First-principles data

According to HSE06+D3(BJ), an O dangling bond (backed by one Si) with added H near the interface of amorphous SiO2 on monolayer MoS2 (0.5 Å into the amorphous SiO2 from interface 1) (remark: one site in one model; a lower structure may be missing; this method missed its lab check) has a binding energy (positive if bound) relative to interstitial H 5.1 Å into the amorphous SiO2 (Fermi level at the CBM of monolayer MoS2) of 2.93 eV.